PBE+D3(BJ) run on Hf3ZrSe8 (space group P2/m, monoclinic), 2D sheet, 2-layer finished: mean distance to the nearest neighbour = 2.669 Å, height between the outermost atoms = 9.268 Å, mean spacing of the layers = 6.091 Å